First-principles data

Formula	Space group	System	Functional	Result
Sn5CdO6	#8	-	LDA	calculated direct band gap 1.241 eV
Sn3Si2GeO12	P2	at 10 GPa	HSE06@PBE	calculated VBM–CBM gap 3.7 eV